{"formula": "TiTaSi₄", "sg": "No. 38", "xc": "PBE", "average DOS within approximately ±0.2 eV of the Fermi level [states/eV per atom]": 0.452}